Calculated properties

rhombohedral SnIn2Au2Sb [R3m] / r²SCAN+rVV10 / calculated band gap 0.00 eV
monoclinic ordered As2Te1.5S1.5 [Cm] / DD-r²SCANH / calculated band gap 1.05 eV